Compound, Symmetry, Case, Theory, Remark, Surface energy γ [J/m²]
Pt3Cu4, I4/mmm, "(101) surface, 8.2 Å film", PBEsol, -, 2.1
WRu12(001) surface, Im-3, 3.6 Å thick, HSE06, doubtful: it includes the strain energy of another functional's geometry, 2.9
BaPdGe, P213, "(110) surface, 14.3 Å film", HSE06, doubtful: it includes the strain energy of another functional's geometry, 0.8
MgRh4Ge6(001) surface, I-42m, 13.6 Å thick, r²SCAN, -, 1.4
V3Mo2Cr4(10-10) surface, P-3m1, 14.4 Å thick, MACE-MPA-0 (machine-learned potential), -, 3.1
ordered Ba0.5Sr0.5Te(11-20) surface, R3m, 11.7 Å thick, r²SCAN, -, 0.5
Mg2Ir3Sb(10-10) surface, P-3m1, 3.8 Å thick, HSE06, doubtful: it includes the strain energy of another functional's geometry, 1.9
ordered In0.4Al0.6Sb(010) surface, Imm2, 11.1 Å thick, SCAN+rVV10, doubtful: it includes the strain energy of another functional's geometry, 0.6